Calculated properties

Task: estimate the r2SCAN-D4/SMD//B3LYP-D4 result for the aqueous cleavage of the Si-N bond of Si(NH2)3-NH2 (a cluster model of silicon nitride) by water (4 further explicit waters, in pure water, associative path) (remark: this method missed its lab check).
Answer: ΔG(separated reactants → reactant complex) at 25 °C 2.9 kJ mol⁻¹, activation free energy from the separated reactants to the first transition state (Si–O bond formation) at 25 °C 62.2 kJ mol⁻¹, ΔG of the first intermediate (adduct) vs. separated reactants at 25 °C -18.2 kJ mol⁻¹, second-intermediate free energy referenced to the free reactants (adduct, 25 °C) -14.9 kJ mol⁻¹, ΔG‡(TS2) with respect to the separated reactants for Si–N bond scission at 25 °C -13.7 kJ mol⁻¹ and ΔG_PC relative to isolated reactants (T = 25 °C) -87.7 kJ mol⁻¹